Calculated properties

We ran ωB97X-D3(BJ) on gaseous GaMe2(OCH2CF3)⁻ (doublet, anion of: dimethyl(2,2,2-trifluoroethoxo)gallium) and found that its zero-point energy is 3.185 eV. When an O atom (bonded to 3 In; 3.15 Å from the defect) at interstitial H (charge +1; as a hydroxyl; nearest metals In at 2.6 Å, Zn at 2.6 Å, In at 2.6 Å, In at 2.6 Å and In at 2.7 Å) in amorphous InGaZnO_x (In/Ga/Zn molar ratio 5/1/3) is calculated with r2SCAN (remark: such values missed their lab check; a learned potential made the glass), the quadrupole coupling C_Q of ¹⁷O is -2.73 MHz and the field-gradient asymmetry η is 0.83. We ran r2SCAN with a full core hole on an O atom (neighbours In at 2.13 Å (which has 5 O), In at 2.15 Å (6 O), In at 2.23 Å (6 O), In at 2.35 Å (6 O)) in In2O3 with an amorphous structure (defect-free, quenched sample 1, 1 eV broadening, energy scale calibrated to ZnO's measured peak) (remark: such values missed their lab check; a learned potential made the glass) and found that its onset of the O K-edge absorption (where the cross-section reaches 0.25 Mb) is 531.56 eV, its centroid of the O K-edge absorption (over 528 to 548 eV) is 538.02 eV, its peak energy of the O K-edge absorption (1st of 2 peaks) is 533.4 eV and its peak energy of the O K-edge absorption (2nd of 2 peaks) is 536.6 eV. We ran B2GP-PLYP-D3(BJ)//ωB97X-D3(BJ) on the gas-phase dissociative electron attachment e⁻ + B(tBu)Cl2 → B(tBu)Cl + Cl⁻ (remark: not checked against measurements) and found that its thermochemical threshold energy at 0 K is 1.64 eV.